{"compound": "orthorhombic AlInB2Sb2P2", "space_group": "Pmm2, no. 25", "method": "PET-MAD-S 1.6 (machine-learned potential)", "remark": "doubtful: the cell and its end members may not have kept one structure", "mixing energy relative to InAlB2P4 and InAlB2Sb4 in the Pmm2 structure [meV per atom]": 51.98}